DFT results

compound & symmetry & functional & result \\
\hline
Cs2AgGdBr6 & Fm-3m & HSE06 & calculated E$_g$ (direct) 4.78 eV \\
Ba3In2Ga2Ge4 & P-3m1 & r2SCAN & average Bader volume of Ba 29.0 Å3; average Bader volume of In 24.8 Å3; average Bader volume of Ga 25.8 Å3; average Bader volume of Ge 30.6 Å3 \\